{"compound": "Sr2MnO3F", "space_group": "P4/nmm", "system": "(100) surface, 3.8 Å film", "method": "r2SCAN", "remark": "not the ground state", "electron affinity [eV]": 3.39}
{"compound": "(010) monoclinic Bi2MgO4 surface", "space_group": "C2/m, monoclinic", "system": "5.0-Å-thick slab", "method": "r2SCAN+D4", "electron affinity [eV]": 3.29}
{"compound": "monoclinic C3N2H4I", "space_group": "C2/m, monoclinic", "system": "2D sheet, 1-layer slab", "method": "MS1", "electron affinity [eV]": 2.76}
{"compound": "GaAlSe3", "system": "sheet", "method": "PBEsol", "electron affinity [eV]": 4.12}
{"compound": "ScSbS3", "space_group": "P21/m", "system": "sheet, 2 layers", "method": "LDA", "electron affinity [eV]": 5.16}
{"compound": "(100) orthorhombic HKPd surface", "space_group": "Cmcm, orthorhombic", "system": "8.2-Å-thick slab", "method": "HSE06", "electron affinity [eV]": 2.45}
{"compound": "AlPSZn", "system": "thin film exposing the (11-20) face, roughly 13 angstroms thick, using the ordered phase's crystallographic axes, outermost phosphorus atoms replaced by antimony", "method": "TASK", "electron affinity [eV]": 3.45}
{"compound": "monoclinic CdFO2Sb", "space_group": "P2_1/m, monoclinic", "system": "2D sheet, 1-layer slab", "method": "TASK", "electron affinity [eV]": 2.37}
{"compound": "(100) monoclinic AuI6Tl surface", "space_group": "C2/m, monoclinic", "system": "21.6-Å-thick slab", "method": "HSE06", "electron affinity [eV]": 4.40}
{"compound": "(101) tetragonal BaO6Sc2Sr2 surface", "space_group": "I4/mmm, tetragonal", "system": "4.0-Å-thick slab", "method": "r2SCAN+D3(BJ)-ATM", "electron affinity [eV]": 1.32}
{"compound": "(010) monoclinic AgCl6CrTl2 surface", "space_group": "C2/m, monoclinic", "system": "13.8-Å-thick slab", "method": "HISS", "electron affinity [eV]": 4.60}
{"compound": "(11-20) rhombohedral Na2O6TeTi surface", "space_group": "R-3, rhombohedral", "system": "8.1-Å-thick slab", "method": "r2SCAN+D3(BJ)-ATM", "electron affinity [eV]": 4.73}
{"compound": "(001) monoclinic Sb2Zn surface", "space_group": "P2_1/c, monoclinic", "system": "8.6-Å-thick slab", "method": "PBEsol", "electron affinity [eV]": 3.90}
{"compound": "(001) monoclinic IrO4Sc surface", "space_group": "P2_1/c, monoclinic", "system": "3.5-Å-thick slab", "method": "HSE06", "electron affinity [eV]": 5.21}
{"compound": "PbSbO2I", "space_group": "Cmcm", "system": "(100) surface, 11.5 Å film", "method": "LDA", "electron affinity [eV]": 4.88}
{"compound": "trigonal PtSSe", "space_group": "P-3m1, trigonal", "system": "2D sheet, layer count 3", "method": "rev-vdW-DF2", "remark": "doubtful", "electron affinity [eV]": 4.69}
{"compound": "(11-20) rhombohedral Cd3Mg2STe4 surface", "space_group": "R3m, rhombohedral", "system": "8.9-Å-thick slab", "method": "PBEsol", "electron affinity [eV]": 3.71}
{"compound": "(110) orthorhombic Cu3InO2 surface", "space_group": "Cmce, orthorhombic", "system": "4.6-Å-thick slab", "method": "HSE06", "electron affinity [eV]": 3.24}
{"compound": "(100) tetragonal Br5Cs2ITi surface", "space_group": "I4mm, tetragonal", "system": "3.8-Å-thick slab", "method": "r2SCAN", "electron affinity [eV]": 4.57}
{"compound": "(110) orthorhombic Al2SSe2 surface", "space_group": "Imm2, orthorhombic", "system": "10.8-Å-thick slab", "method": "HSE06", "electron affinity [eV]": 3.76}
{"compound": "STeW", "system": "2D sheet", "method": "HISS", "electron affinity [eV]": 3.57}
{"compound": "monoclinic S4Sb6Te5", "space_group": "Cm, monoclinic", "system": "2D sheet, 1-layer slab", "method": "rVV10", "remark": "doubtful", "electron affinity [eV]": 4.61}
{"compound": "(001) monoclinic MoO4Zn surface", "system": "7.3-Å-thick slab", "method": "PBEsol", "electron affinity [eV]": 5.31}
{"compound": "F3KMn", "system": "thin film exposing the (100) face, ca. 9 Å thick, outermost fluorine exchanged for chlorine", "method": "PBEsol", "electron affinity [eV]": 3.65}
{"compound": "(110) orthorhombic AcBr2I surface", "space_group": "Cmcm, orthorhombic", "system": "8.9-Å-thick slab", "method": "HSE06", "electron affinity [eV]": 2.76}
{"compound": "(100) tetragonal BaNa2Se4Si surface", "space_group": "I-42m, tetragonal", "system": "11.1-Å-thick slab", "method": "SCAN+rVV10", "electron affinity [eV]": 3.35}
{"compound": "monoclinic Hf4PtS10", "space_group": "C2/m, monoclinic", "system": "2D sheet, 1-layer slab", "method": "rVV10", "electron affinity [eV]": 5.21}
{"compound": "(11-20) rhombohedral LaNaSe2 surface", "space_group": "R-3m, rhombohedral", "system": "13.0-Å-thick slab", "method": "PBEsol", "electron affinity [eV]": 2.67}
{"compound": "(001) orthorhombic AsCdNa surface", "space_group": "Pnma, orthorhombic", "system": "8.0-Å-thick slab", "method": "PBEsol+D3(BJ)", "electron affinity [eV]": 3.02}
{"compound": "1T-PtSe2", "space_group": "P-3m1, trigonal", "system": "2D sheet, 1-layer slab", "method": "rev-vdW-DF2", "electron affinity [eV]": 4.58}
{"compound": "(001) orthorhombic BiCuPdSe3 surface", "space_group": "P2_12_12_1, orthorhombic", "system": "13.3-Å-thick slab", "method": "r2SCAN", "electron affinity [eV]": 4.57}
{"compound": "(10-10) rhombohedral Cl6SrTh surface", "space_group": "R-3, rhombohedral", "system": "9.8-Å-thick slab", "method": "HSE06", "electron affinity [eV]": 3.37}